DFT results

* MgAl2Si6O16 (space group P1, triclinic): DFT (r2SCAN) E above hull 90 meV per atom, atomisation energy per atom 6.30 eV/atom, density 2.25 g/cc